Q: What does MS2 give for ZrTiN2 in C2/m (-1.5% uniaxial strain along [100])?
A: The density of states within about 0.2 eV of the Fermi level is 0.389 states/eV per atom.